DFT results

With r2SCAN+D3(BJ), we obtain for Ga₂InSb₃ in #119 a theoretical bandgap energy of 0.23 eV.
With HSE06@PBE, we obtain for La₂O₇TaY in #65 a theoretical bandgap energy of 4.88 eV.
With HSE06@PBE, we obtain for KLiNbO₆Ta in #146 a theoretical bandgap energy of 4.41 eV.
With r2SCAN+rVV10, we obtain for Co₁₀NiPd₅ in #6 a theoretical bandgap energy of 0.00 eV.